According to HSE06+D3(BJ), the neutral oxygen interstitial (O_i) in PtS5Sn3Te3 (space group Cm, no. 8) (vs. pure elements, 24 atoms/cell) (remark: doubtful: it includes the strain energy of another functional's geometry) has a formation energy of -1.15 eV.